Relaxed structures from a DFT study of these cases:
- a 2-atom Ni cluster on β-Si3N4(10-10) with 4.5 NH2 and 4.5 NH per nm²
- a single Ni adatom on β-Si3N4(10-10) with 4.5 NH2 and 4.5 NH per nm²
- a 3-atom Ni cluster on β-Si3N4(10-10) with 4.5 NH2 and 4.5 NH per nm²
- a 4-atom Ni cluster on β-Si3N4(10-10) with 4.5 NH2 and 4.5 NH per nm²
- a 5-atom Ni cluster on β-Si3N4(10-10) with 4.5 NH2 and 4.5 NH per nm²
- a 6-atom Ni cluster on β-Si3N4(10-10) with 4.5 NH2 and 4.5 NH per nm²

They can include metastable forms and reference structures, such as a clean host or a free molecule. Learned potentials proposed many of the starting structures, and made any amorphous part.

A slab (H30N54Ni5Si36, net moment 4 μB), relaxed in r2SCAN+rVV10 with the first 48 atoms held:
125
Lattice="11.5584 0 0 -1.5723 11.451 0 0 0 27.6" pbc="T T F"
H 10.956 0.417 2
H 8.768 2.326 2
H 6.58 4.234 2
H 4.391 6.142 2
H 2.203 8.051 2
H 0.014 9.96 2
H 4.838 0.961 3.159
H 2.649 2.87 3.159
H 0.461 4.778 3.159
H 9.831 6.686 3.159
H 7.642 8.595 3.159
H 5.454 10.504 3.159
Si 10.872 0.317 3.477
Si 8.683 2.225 3.477
Si 6.495 4.134 3.477
Si 4.306 6.042 3.477
Si 2.118 7.951 3.477
Si -0.071 9.859 3.477
N 5.232 0.477 3.956
N 9.247 0.663 3.975
N 3.044 2.386 3.956
N 7.058 2.571 3.975
N 0.855 4.294 3.956
N 4.87 4.48 3.975
N 10.225 6.203 3.956
N 2.681 6.388 3.975
N 8.037 8.111 3.956
N 0.493 8.297 3.975
N 5.848 10.02 3.956
N 9.863 10.205 3.975
N 0.355 1.511 4.179
N 9.725 3.42 4.179
N 7.536 5.328 4.179
N 5.348 7.237 4.179
N 3.159 9.145 4.179
N 0.971 11.054 4.179
Si 1.998 1.186 4.629
Si -0.19 3.095 4.629
Si 9.18 5.004 4.629
Si 6.991 6.912 4.629
Si 4.803 8.82 4.629
Si 2.614 10.729 4.629
Si 6.138 1.516 4.997
Si 3.95 3.425 4.997
Si 1.761 5.333 4.997
Si -0.427 7.242 4.997
Si 8.943 9.15 4.997
Si 6.754 11.059 4.997
N 5.063 2.504 5.94
N 2.871 4.414 5.948
N 7.876 10.14 5.949
N 7.264 0.602 5.952
N 0.69 6.33 5.955
N 10.064 8.231 5.951
N 2.11 1.287 6.348
N 4.91 8.911 6.347
N 2.719 10.822 6.346
N -0.084 3.189 6.363
N 9.29 5.098 6.365
N 7.104 7.02 6.356
Si 3.248 0.385 7.293
Si 1.057 2.281 7.305
Si 10.426 4.199 7.318
Si 8.224 6.103 7.31
Si 6.038 8.009 7.309
Si 3.858 9.918 7.292
Si 7.37 0.727 7.688
Si 5.189 2.639 7.664
Si 3.002 4.543 7.675
Si 0.828 6.467 7.685
Si 10.195 8.363 7.677
Si 7.991 10.26 7.675
N 6.845 2.336 8.114
N 4.646 4.218 8.125
N 9.026 0.391 8.175
N 2.462 6.121 8.163
N 0.277 8.049 8.182
N 9.631 9.935 8.151
N 4.146 1.444 8.276
N 1.956 3.34 8.307
N -0.213 5.256 8.293
N 9.153 7.158 8.277
N 2.952 8.875 8.339
N 6.948 9.067 8.3
N 0.751 10.803 8.339
N 4.758 10.974 8.268
N 0.152 1.24 8.366
N 9.524 3.171 8.423
N 7.312 5.085 8.386
N 5.138 6.984 8.381
Si 10.086 1.594 8.828
Si 7.874 3.515 8.826
Si 5.661 5.41 8.842
Si 3.502 7.321 8.844
Si 1.345 9.26 8.814
Si -0.872 11.116 8.816
H 2.236 2.95 9.199
H -0.029 4.939 9.233
H 6.58 9.24 9.23
H 4.206 1.237 9.281
H 9.004 7.11 9.274
H 4.661 10.914 9.292
N 5.428 5.219 10.53
N -1.033 10.95 10.533
N 9.958 1.381 10.576
N 7.675 3.419 10.594
N 3.283 7.273 10.561
N 1.415 9.294 10.58
Ni 8.209 0.37 10.733
H 10.701 0.727 10.864
H 5.108 4.342 10.935
H 7.196 4.258 10.924
H 1.865 8.43 10.912
H 10.037 10.164 10.933
Ni 2.58 10.824 10.93
Ni 6.498 1.868 10.989
H 3.446 6.362 10.967
H 0.522 9.417 11.04
H 10.091 2.216 11.135
H 8.523 3.306 11.132
H 3.843 7.961 11.062
H -0.319 11.325 11.15
H 5.667 5.915 11.218
Ni 4.675 11.175 11.719
Ni 4.527 1.349 11.876

A slab (H30N54Ni5Si36, net moment 4 μB), relaxed in r2SCAN+rVV10 with the first 48 atoms held:
125
Lattice="11.5584 0 0 -1.5723 11.451 0 0 0 27.6" pbc="T T F"
H 10.956 0.417 2
H 8.768 2.326 2
H 6.58 4.234 2
H 4.391 6.142 2
H 2.203 8.051 2
H 0.014 9.96 2
H 4.838 0.961 3.159
H 2.649 2.87 3.159
H 0.461 4.778 3.159
H 9.831 6.686 3.159
H 7.642 8.595 3.159
H 5.454 10.504 3.159
Si 10.872 0.317 3.477
Si 8.683 2.225 3.477
Si 6.495 4.134 3.477
Si 4.306 6.042 3.477
Si 2.118 7.951 3.477
Si -0.071 9.859 3.477
N 5.232 0.477 3.956
N 9.247 0.663 3.975
N 3.044 2.386 3.956
N 7.058 2.571 3.975
N 0.855 4.294 3.956
N 4.87 4.48 3.975
N 10.225 6.203 3.956
N 2.681 6.388 3.975
N 8.037 8.111 3.956
N 0.493 8.297 3.975
N 5.848 10.02 3.956
N 9.863 10.205 3.975
N 0.355 1.511 4.179
N 9.725 3.42 4.179
N 7.536 5.328 4.179
N 5.348 7.237 4.179
N 3.159 9.145 4.179
N 0.971 11.054 4.179
Si 1.998 1.186 4.629
Si -0.19 3.095 4.629
Si 9.18 5.004 4.629
Si 6.991 6.912 4.629
Si 4.803 8.82 4.629
Si 2.614 10.729 4.629
Si 6.138 1.516 4.997
Si 3.95 3.425 4.997
Si 1.761 5.333 4.997
Si -0.427 7.242 4.997
Si 8.943 9.15 4.997
Si 6.754 11.059 4.997
N 2.872 4.409 5.944
N 0.687 6.323 5.929
N 10.059 8.227 5.931
N 7.866 10.133 5.946
N 7.256 0.599 5.955
N 5.067 2.509 5.954
N 2.11 1.277 6.356
N -0.072 3.189 6.359
N 9.316 5.132 6.367
N 7.094 7.011 6.358
N 4.904 8.911 6.356
N 2.716 10.813 6.361
Si 3.232 0.367 7.313
Si 1.045 2.264 7.312
Si 10.414 4.177 7.308
Si 8.218 6.091 7.308
Si 6.025 7.996 7.312
Si 3.849 9.905 7.312
Si 0.835 6.478 7.642
Si 10.202 8.385 7.644
Si 7.391 0.741 7.687
Si 5.201 2.651 7.685
Si 3.004 4.55 7.666
Si 7.998 10.271 7.67
N 2.453 6.135 8.108
N 0.3 8.072 8.052
N 9.644 9.94 8.115
N 9.03 0.387 8.168
N 6.838 2.318 8.18
N 4.629 4.227 8.16
N 4.142 1.445 8.285
N 9.511 3.133 8.341
N 1.933 3.362 8.293
N 7.3 5.063 8.345
N -0.214 5.258 8.312
N 9.165 7.156 8.307
N 6.978 9.039 8.286
N 4.772 10.974 8.283
N 0.154 1.24 8.389
N 5.129 6.984 8.396
N 2.962 8.881 8.406
N 0.758 10.804 8.403
Si 1.322 9.229 8.824
Si 10.072 1.586 8.868
Si 7.907 3.527 8.859
Si 5.689 5.405 8.87
Si 3.495 7.287 8.86
Si -0.895 11.118 8.859
H 0.309 4.712 8.998
H 8.605 7.533 9.073
H 2.105 3.058 9.242
H 4.214 1.211 9.265
H 6.786 9.037 9.28
H 4.734 10.83 9.281
Ni 10.243 6.166 9.832
N 3.319 6.983 10.534
N -1.164 10.904 10.536
N 9.857 1.552 10.572
N 7.836 3.436 10.616
N 5.682 5.167 10.569
N 1.206 9.092 10.594
H 8.18 2.526 10.934
H 6.885 3.626 10.939
H 2.431 6.651 10.912
H 10.182 9.98 10.913
H 10.169 0.696 11.012
H 4.79 5.346 11.011
H 2.104 8.856 11.007
H 0.859 9.952 11.01
H 10.244 2.358 11.064
H 6.426 5.656 11.07
H 0.765 0.083 11.24
H 3.905 7.4 11.24
Ni -0.039 7.675 11.177
Ni 9.023 4.826 11.253
Ni -0.412 5.544 11.831
Ni 9.43 7.047 11.777

A slab (H30N54Ni5Si36, net moment 4 μB), relaxed in r2SCAN+rVV10 with the first 48 atoms held:
125
Lattice="11.5584 0 0 -1.5723 11.451 0 0 0 27.6" pbc="T T F"
H 10.956 0.417 2
H 8.768 2.326 2
H 6.58 4.234 2
H 4.391 6.142 2
H 2.203 8.051 2
H 0.014 9.96 2
H 4.838 0.961 3.159
H 2.649 2.87 3.159
H 0.461 4.778 3.159
H 9.831 6.686 3.159
H 7.642 8.595 3.159
H 5.454 10.504 3.159
Si 10.872 0.317 3.477
Si 8.683 2.225 3.477
Si 6.495 4.134 3.477
Si 4.306 6.042 3.477
Si 2.118 7.951 3.477
Si -0.071 9.859 3.477
N 5.232 0.477 3.956
N 9.247 0.663 3.975
N 3.044 2.386 3.956
N 7.058 2.571 3.975
N 0.855 4.294 3.956
N 4.87 4.48 3.975
N 10.225 6.203 3.956
N 2.681 6.388 3.975
N 8.037 8.111 3.956
N 0.493 8.297 3.975
N 5.848 10.02 3.956
N 9.863 10.205 3.975
N 0.355 1.511 4.179
N 9.725 3.42 4.179
N 7.536 5.328 4.179
N 5.348 7.237 4.179
N 3.159 9.145 4.179
N 0.971 11.054 4.179
Si 1.998 1.186 4.629
Si -0.19 3.095 4.629
Si 9.18 5.004 4.629
Si 6.991 6.912 4.629
Si 4.803 8.82 4.629
Si 2.614 10.729 4.629
Si 6.138 1.516 4.997
Si 3.95 3.425 4.997
Si 1.761 5.333 4.997
Si -0.427 7.242 4.997
Si 8.943 9.15 4.997
Si 6.754 11.059 4.997
N 7.262 0.604 5.928
N 10.052 8.229 5.95
N 7.866 10.137 5.946
N 5.059 2.501 5.95
N 2.879 4.42 5.966
N 0.691 6.322 5.957
N 4.934 8.914 6.347
N 2.765 10.888 6.346
N 2.103 1.3 6.352
N -0.106 3.168 6.359
N 9.273 5.073 6.36
N 7.097 6.987 6.36
Si 3.217 0.359 7.294
Si 1.02 2.26 7.312
Si 10.386 4.154 7.317
Si 8.205 6.059 7.317
Si 6.03 7.977 7.304
Si 3.824 9.887 7.264
Si 7.385 0.722 7.643
Si 5.178 2.628 7.676
Si 2.991 4.538 7.704
Si 0.801 6.441 7.693
Si 10.164 8.342 7.681
Si 7.991 10.258 7.67
N 9.006 0.382 8.131
N 6.818 2.281 8.096
N 4.628 4.186 8.193
N 2.432 6.1 8.237
N 0.222 7.996 8.179
N 2.871 8.824 8.2
N 9.609 9.92 8.167
N 0.699 10.744 8.238
N 4.171 1.373 8.345
N 1.961 3.305 8.294
N -0.255 5.229 8.288
N 9.095 7.148 8.302
N 6.919 9.067 8.3
N 4.793 10.912 8.289
N 0.119 1.244 8.397
N 9.491 3.146 8.419
N 7.311 5.039 8.402
N 5.12 6.958 8.37
Si 3.492 7.352 8.839
Si 1.288 9.216 8.829
H 5.41 10.297 8.828
Si -0.877 11.117 8.825
Si 10.033 1.56 8.87
Si 7.832 3.451 8.869
Si 5.67 5.392 8.878
H 3.662 1.649 9.185
H 9.382 6.753 9.187
H 7.19 8.684 9.196
H 1.872 3.195 9.296
H -0.127 4.953 9.251
Ni 5.324 0.143 9.865
N 7.489 3.206 10.521
N 1.261 9.223 10.518
N 9.897 1.288 10.566
N 5.434 5.369 10.588
N 3.497 7.568 10.587
N -0.877 11.027 10.579
H 7.128 2.301 10.819
H 0.004 0.233 10.946
H 9.04 0.829 10.866
H -1.146 10.107 10.918
H 5.488 4.437 10.981
H 4.199 6.95 10.993
H 2.615 7.302 11.011
H 0.742 8.51 11.02
H 6.1 5.94 11.098
Ni 3.154 9.705 11.102
H 10.08 2.063 11.187
Ni 1.074 11.05 11.158
H 7.963 3.684 11.271
Ni 4.976 10.988 11.688
H 2.928 1.013 11.858
Ni 4.534 0.498 11.961

A slab (H30N54Ni5Si36, net moment 4 μB), relaxed in PBEsol with the first 48 atoms held:
125
Lattice="11.5584 0 0 -1.5723 11.451 0 0 0 27.6" pbc="T T F"
H 10.956 0.417 2
H 8.768 2.326 2
H 6.58 4.234 2
H 4.391 6.142 2
H 2.203 8.051 2
H 0.014 9.96 2
H 4.838 0.961 3.159
H 2.649 2.87 3.159
H 0.461 4.778 3.159
H 9.831 6.686 3.159
H 7.642 8.595 3.159
H 5.454 10.504 3.159
Si 10.872 0.317 3.477
Si 8.683 2.225 3.477
Si 6.495 4.134 3.477
Si 4.306 6.042 3.477
Si 2.118 7.951 3.477
Si -0.071 9.859 3.477
N 5.232 0.477 3.956
N 9.247 0.663 3.975
N 3.044 2.386 3.956
N 7.058 2.571 3.975
N 0.855 4.294 3.956
N 4.87 4.48 3.975
N 10.225 6.203 3.956
N 2.681 6.388 3.975
N 8.037 8.111 3.956
N 0.493 8.297 3.975
N 5.848 10.02 3.956
N 9.863 10.205 3.975
N 0.355 1.511 4.179
N 9.725 3.42 4.179
N 7.536 5.328 4.179
N 5.348 7.237 4.179
N 3.159 9.145 4.179
N 0.971 11.054 4.179
Si 1.998 1.186 4.629
Si -0.19 3.095 4.629
Si 9.18 5.004 4.629
Si 6.991 6.912 4.629
Si 4.803 8.82 4.629
Si 2.614 10.729 4.629
Si 6.138 1.516 4.997
Si 3.95 3.425 4.997
Si 1.761 5.333 4.997
Si -0.427 7.242 4.997
Si 8.943 9.15 4.997
Si 6.754 11.059 4.997
N 2.877 4.411 5.949
N 10.057 8.238 5.948
N 7.263 0.606 5.962
N 5.069 2.501 5.954
N 0.691 6.328 5.953
N 7.875 10.156 5.957
N 2.125 1.285 6.354
N -0.07 3.193 6.351
N 9.3 5.108 6.355
N 7.12 7.014 6.364
N 4.916 8.908 6.374
N 2.735 10.819 6.373
Si 3.256 0.389 7.322
Si 1.083 2.307 7.305
Si 10.447 4.211 7.305
Si 8.255 6.109 7.321
Si 6.063 8.011 7.327
Si 3.877 9.928 7.337
Si 7.407 0.761 7.695
Si 5.205 2.654 7.683
Si 3.013 4.556 7.68
Si 0.825 6.467 7.689
Si 10.192 8.374 7.672
Si 8.001 10.293 7.689
N 4.662 4.24 8.128
N 2.492 6.167 8.111
N 0.288 8.077 8.115
N 9.05 0.43 8.202
N 6.848 2.339 8.171
N 9.641 9.949 8.165
N 4.171 1.444 8.308
N 1.976 3.359 8.305
N -0.223 5.274 8.302
N 9.155 7.175 8.337
N 6.976 9.072 8.331
N 4.811 10.984 8.305
N 0.177 1.249 8.353
N 9.53 3.177 8.358
N 7.36 5.09 8.411
N 5.18 6.974 8.421
N 0.781 10.817 8.419
N 2.989 8.911 8.478
Si 10.13 1.64 8.841
Si -0.867 11.14 8.839
Si 7.915 3.511 8.867
Si 5.72 5.38 8.867
Si 3.542 7.311 8.857
Si 1.33 9.233 8.855
H 7.377 8.583 9.134
H 9.531 6.726 9.18
H 3.909 1.498 9.291
H 1.776 3.364 9.33
H -0.153 5.079 9.326
H 4.906 10.73 9.285
N 10.155 1.718 10.616
N 7.922 3.287 10.595
N 5.579 5.06 10.559
N 3.49 7.048 10.626
N 1.086 9.038 10.614
N -1.004 10.93 10.57
H 0.28 9.682 10.843
H 9.219 2.078 10.927
H 4.681 4.726 10.942
Ni 2.17 5.634 10.942
Ni 0.544 7.176 10.945
H 9.76 10.412 10.943
Ni -0.005 2.998 10.99
H 6.985 3.407 10.99
H 4.424 6.768 10.958
H 10.366 0.83 11.079
H 8.559 3.946 11.065
H 0.837 0.267 11.174
H 3.149 7.834 11.185
H 1.868 9.395 11.175
H 6.196 5.464 11.261
Ni 0.116 5.112 11.734
Ni 1.91 3.642 11.865

A slab (H30N54Ni5Si36, net moment 4 μB), relaxed in rev-vdW-DF2 with the first 48 atoms held:
125
Lattice="11.5584 0 0 -1.5723 11.451 0 0 0 27.6" pbc="T T F"
H 10.956 0.417 2
H 8.768 2.326 2
H 6.58 4.234 2
H 4.391 6.142 2
H 2.203 8.051 2
H 0.014 9.96 2
H 4.838 0.961 3.159
H 2.649 2.87 3.159
H 0.461 4.778 3.159
H 9.831 6.686 3.159
H 7.642 8.595 3.159
H 5.454 10.504 3.159
Si 10.872 0.317 3.477
Si 8.683 2.225 3.477
Si 6.495 4.134 3.477
Si 4.306 6.042 3.477
Si 2.118 7.951 3.477
Si -0.071 9.859 3.477
N 5.232 0.477 3.956
N 9.247 0.663 3.975
N 3.044 2.386 3.956
N 7.058 2.571 3.975
N 0.855 4.294 3.956
N 4.87 4.48 3.975
N 10.225 6.203 3.956
N 2.681 6.388 3.975
N 8.037 8.111 3.956
N 0.493 8.297 3.975
N 5.848 10.02 3.956
N 9.863 10.205 3.975
N 0.355 1.511 4.179
N 9.725 3.42 4.179
N 7.536 5.328 4.179
N 5.348 7.237 4.179
N 3.159 9.145 4.179
N 0.971 11.054 4.179
Si 1.998 1.186 4.629
Si -0.19 3.095 4.629
Si 9.18 5.004 4.629
Si 6.991 6.912 4.629
Si 4.803 8.82 4.629
Si 2.614 10.729 4.629
Si 6.138 1.516 4.997
Si 3.95 3.425 4.997
Si 1.761 5.333 4.997
Si -0.427 7.242 4.997
Si 8.943 9.15 4.997
Si 6.754 11.059 4.997
N 7.261 0.602 5.966
N 5.067 2.5 5.958
N 2.878 4.412 5.953
N 0.692 6.328 5.956
N 10.056 8.236 5.953
N 7.87 10.149 5.962
N 2.118 1.284 6.359
N -0.076 3.19 6.357
N 9.295 5.104 6.36
N 7.114 7.011 6.368
N 4.912 8.909 6.377
N 2.728 10.819 6.377
Si 3.252 0.391 7.332
Si 1.077 2.306 7.315
Si 10.444 4.212 7.317
Si 8.252 6.109 7.33
Si 6.059 8.009 7.334
Si 3.873 9.93 7.344
Si 7.408 0.765 7.701
Si 5.207 2.658 7.69
Si 3.017 4.565 7.685
Si 0.832 6.473 7.693
Si 10.199 8.378 7.68
Si 8.008 10.298 7.695
N 4.666 4.247 8.137
N 2.498 6.174 8.126
N 0.296 8.081 8.129
N 9.054 0.435 8.206
N 6.853 2.346 8.174
N 9.65 9.958 8.165
N 4.168 1.45 8.319
N 1.98 3.362 8.308
N -0.211 5.274 8.305
N 9.162 7.176 8.332
N 6.972 9.081 8.322
N 4.8 10.997 8.309
N 0.181 1.26 8.386
N 9.536 3.188 8.393
N 7.364 5.097 8.437
N 5.184 6.984 8.446
N 0.783 10.827 8.443
N 2.991 8.919 8.496
Si 10.127 1.643 8.867
Si 7.913 3.515 8.891
Si 5.722 5.387 8.889
Si 3.544 7.32 8.879
Si 1.332 9.242 8.876
Si -0.867 11.144 8.863
H 9.445 6.792 9.238
H 7.21 8.71 9.24
H 3.871 1.537 9.29
H 1.79 3.358 9.326
H -0.179 5.102 9.327
H 4.772 10.846 9.315
N 10.148 1.688 10.647
N 7.889 3.261 10.617
N 5.571 5.068 10.579
N 1.105 9.035 10.639
N -1.032 10.911 10.587
N 3.478 7.069 10.656
H 0.309 9.664 10.89
H 9.221 2.025 10.976
H 6.948 3.326 11.007
H 4.693 4.708 10.972
H 4.407 6.802 11.003
H 9.759 10.353 10.955
H 10.364 0.793 11.09
Ni 0 2.977 11.085
H 8.496 3.915 11.127
Ni 2.153 5.639 11.073
Ni 0.482 7.169 11.072
H 0.828 0.205 11.228
H 3.149 7.871 11.198
H 1.896 9.388 11.192
H 6.202 5.444 11.282
Ni 0.075 5.092 11.881
Ni 1.933 3.613 11.981

A slab (H30N54Ni5Si36, net moment 2 μB), relaxed in PBEsol with the first 48 atoms held:
125
Lattice="11.5584 0 0 -1.5723 11.451 0 0 0 27.6" pbc="T T F"
H 10.956 0.417 2
H 8.768 2.326 2
H 6.58 4.234 2
H 4.391 6.142 2
H 2.203 8.051 2
H 0.014 9.96 2
H 4.838 0.961 3.159
H 2.649 2.87 3.159
H 0.461 4.778 3.159
H 9.831 6.686 3.159
H 7.642 8.595 3.159
H 5.454 10.504 3.159
Si 10.872 0.317 3.477
Si 8.683 2.225 3.477
Si 6.495 4.134 3.477
Si 4.306 6.042 3.477
Si 2.118 7.951 3.477
Si -0.071 9.859 3.477
N 5.232 0.477 3.956
N 9.247 0.663 3.975
N 3.044 2.386 3.956
N 7.058 2.571 3.975
N 0.855 4.294 3.956
N 4.87 4.48 3.975
N 10.225 6.203 3.956
N 2.681 6.388 3.975
N 8.037 8.111 3.956
N 0.493 8.297 3.975
N 5.848 10.02 3.956
N 9.863 10.205 3.975
N 0.355 1.511 4.179
N 9.725 3.42 4.179
N 7.536 5.328 4.179
N 5.348 7.237 4.179
N 3.159 9.145 4.179
N 0.971 11.054 4.179
Si 1.998 1.186 4.629
Si -0.19 3.095 4.629
Si 9.18 5.004 4.629
Si 6.991 6.912 4.629
Si 4.803 8.82 4.629
Si 2.614 10.729 4.629
Si 6.138 1.516 4.997
Si 3.95 3.425 4.997
Si 1.761 5.333 4.997
Si -0.427 7.242 4.997
Si 8.943 9.15 4.997
Si 6.754 11.059 4.997
N 2.875 4.413 5.949
N 0.69 6.324 5.935
N 10.057 8.226 5.94
N 7.259 0.603 5.962
N 5.07 2.514 5.959
N 7.867 10.135 5.955
N 2.117 1.28 6.363
N -0.062 3.198 6.366
N 9.324 5.138 6.373
N 7.099 7.012 6.363
N 4.908 8.909 6.362
N 2.72 10.812 6.367
Si 3.245 0.376 7.326
Si 1.056 2.273 7.325
Si 10.422 4.187 7.321
Si 8.227 6.098 7.321
Si 6.035 8.001 7.325
Si 3.862 9.914 7.325
Si 7.401 0.754 7.698
Si 5.213 2.661 7.695
Si 3.017 4.561 7.674
Si 0.849 6.494 7.651
Si 10.217 8.4 7.656
Si 8.007 10.281 7.683
N 0.325 8.1 8.031
N 2.471 6.151 8.112
N 9.657 9.957 8.128
N 9.04 0.398 8.185
N 6.851 2.333 8.19
N 4.64 4.238 8.173
N 4.143 1.463 8.311
N 1.932 3.381 8.322
N -0.185 5.255 8.344
N 9.187 7.157 8.334
N 6.993 9.041 8.307
N 4.776 10.989 8.304
N 0.17 1.255 8.42
N 9.521 3.139 8.357
N 7.309 5.073 8.366
N 5.146 6.999 8.433
N 2.983 8.897 8.443
N 0.776 10.821 8.437
Si 10.082 1.596 8.898
Si 7.921 3.54 8.894
H 0.426 4.651 8.924
Si 5.699 5.413 8.9
Si 3.506 7.297 8.893
Si 1.336 9.239 8.853
Si -0.881 11.129 8.893
H 8.629 7.537 9.123
H 2.205 3 9.229
H 4.317 1.142 9.263
H 6.863 8.978 9.318
H 4.832 10.761 9.295
Ni 10.273 6.161 9.735
N 9.858 1.569 10.608
N 5.693 5.166 10.607
N 3.313 6.961 10.569
N 1.214 9.102 10.627
N -1.171 10.902 10.573
N 7.825 3.428 10.652
H 2.379 6.676 10.916
H -1.352 9.943 10.925
H 10.22 0.715 11.042
H 8.181 2.507 10.97
H 6.859 3.648 10.964
H 4.79 5.4 11.033
Ni -0.026 7.689 11.046
H 2.124 8.87 11.045
H 0.842 9.97 11.035
H 10.238 2.406 11.084
H 6.459 5.663 11.092
Ni 9.021 4.828 11.173
H 0.778 0.071 11.289
H 3.874 7.415 11.289
Ni 9.419 7.035 11.62
Ni -0.444 5.551 11.725

A slab (H30N54Ni5Si36, net moment 2 μB), relaxed in rev-vdW-DF2 with the first 48 atoms held:
125
Lattice="11.5584 0 0 -1.5723 11.451 0 0 0 27.6" pbc="T T F"
H 10.956 0.417 2
H 8.768 2.326 2
H 6.58 4.234 2
H 4.391 6.142 2
H 2.203 8.051 2
H 0.014 9.96 2
H 4.838 0.961 3.159
H 2.649 2.87 3.159
H 0.461 4.778 3.159
H 9.831 6.686 3.159
H 7.642 8.595 3.159
H 5.454 10.504 3.159
Si 10.872 0.317 3.477
Si 8.683 2.225 3.477
Si 6.495 4.134 3.477
Si 4.306 6.042 3.477
Si 2.118 7.951 3.477
Si -0.071 9.859 3.477
N 5.232 0.477 3.956
N 9.247 0.663 3.975
N 3.044 2.386 3.956
N 7.058 2.571 3.975
N 0.855 4.294 3.956
N 4.87 4.48 3.975
N 10.225 6.203 3.956
N 2.681 6.388 3.975
N 8.037 8.111 3.956
N 0.493 8.297 3.975
N 5.848 10.02 3.956
N 9.863 10.205 3.975
N 0.355 1.511 4.179
N 9.725 3.42 4.179
N 7.536 5.328 4.179
N 5.348 7.237 4.179
N 3.159 9.145 4.179
N 0.971 11.054 4.179
Si 1.998 1.186 4.629
Si -0.19 3.095 4.629
Si 9.18 5.004 4.629
Si 6.991 6.912 4.629
Si 4.803 8.82 4.629
Si 2.614 10.729 4.629
Si 6.138 1.516 4.997
Si 3.95 3.425 4.997
Si 1.761 5.333 4.997
Si -0.427 7.242 4.997
Si 8.943 9.15 4.997
Si 6.754 11.059 4.997
N 0.687 6.323 5.942
N 10.059 8.227 5.944
N 7.258 0.601 5.964
N 5.069 2.511 5.963
N 2.873 4.411 5.954
N 7.867 10.134 5.957
N 2.109 1.277 6.366
N -0.072 3.192 6.37
N 9.318 5.134 6.38
N 7.097 7.011 6.369
N 4.905 8.91 6.365
N 2.716 10.813 6.37
Si 3.241 0.377 7.332
Si 1.052 2.273 7.333
Si 10.421 4.185 7.332
Si 8.225 6.099 7.332
Si 6.034 8.004 7.333
Si 3.859 9.915 7.331
Si 7.403 0.756 7.703
Si 5.214 2.665 7.701
Si 3.017 4.564 7.683
Si 0.851 6.497 7.66
Si 10.219 8.403 7.663
Si 8.009 10.286 7.688
N 2.473 6.155 8.123
N 0.324 8.101 8.06
N 9.661 9.962 8.131
N 9.046 0.406 8.183
N 6.856 2.339 8.188
N 4.647 4.246 8.176
N 4.15 1.459 8.31
N 1.938 3.379 8.32
N 9.18 7.168 8.348
N 6.993 9.046 8.314
N 4.784 10.985 8.308
N 0.171 1.263 8.442
N 9.526 3.15 8.392
N 7.316 5.08 8.396
N -0.203 5.273 8.353
N 5.148 7.004 8.448
N 2.983 8.902 8.454
N 0.775 10.827 8.451
Si 10.082 1.597 8.919
Si 7.916 3.538 8.914
Si 5.699 5.417 8.919
Si 3.508 7.303 8.909
Si 1.34 9.248 8.873
Si -0.881 11.133 8.909
H 0.345 4.71 9.021
H 8.599 7.567 9.101
H 4.202 1.236 9.303
H 2.099 3.081 9.283
H 6.802 9.041 9.317
H 4.744 10.839 9.315
Ni 10.253 6.182 9.821
N 9.844 1.534 10.629
N 5.668 5.155 10.627
N 3.314 6.971 10.586
N -1.171 10.896 10.588
N 7.811 3.406 10.675
N 1.233 9.122 10.656
H 2.399 6.66 10.947
H 8.152 2.484 10.991
H 6.849 3.609 10.99
H 4.755 5.335 11.048
H 10.189 9.951 10.951
H 10.153 0.657 11.054
H 10.245 2.336 11.139
H 6.401 5.66 11.146
H 2.147 8.899 11.067
H 0.877 9.994 11.064
Ni -0.012 7.697 11.16
H 0.758 0.072 11.306
Ni 9.017 4.808 11.275
H 3.889 7.401 11.306
Ni 9.42 7.032 11.749
Ni -0.41 5.521 11.795
